Simulation summary

Calculations on I6MnNaRb2 (R-3m) with r2SCAN+U+rVV10 yield a nearest-neighbour bond length d(Mn–I) of 2.82 Å, a nearest-neighbour bond length d(Na–I) of 3.04 Å and a nearest-neighbour bond length d(Rb–I) of 4.04 Å.